compound	system	method	remark	calculated mean energy of the third-lowest impurity band in the gap (above the valence band edge) [eV]	calculated bottom of the third-lowest impurity band in the gap (above the valence band edge) [eV]	calculated top of the third-lowest impurity band in the gap (above the valence band edge) [eV]	filling of the third-lowest impurity band in the gap [%]	share on Sn of the third-lowest impurity band in the gap [%]	share on Sn's neighbors of the third-lowest impurity band in the gap [%]
4H-SiC (P63mc) doped with tin to 3.0×10²¹ cm⁻³ (6.25% of the carbon sites)	periodic supercell, dopant charge state q = 0, h site next to 4 Si, undoped r2SCAN cell parameters, site point group 3m, SOC not included	LAK on r2SCAN geometries	not checked against measurements; another form is close in energy, and other methods may prefer it; the doped cell is a semimetal	2.11	1.43	3.20	82	34	24